Computed values

r²SCAN predicts that Ba₄Sc₆O₁₃ (Iba2) has a modulus of rigidity of 56 GPa and an elastic modulus of 143 GPa.

GGA-PBEsol gives Ca₂IrGe₃ (P6/mmm) a volume of 21.5 Å^3/atom.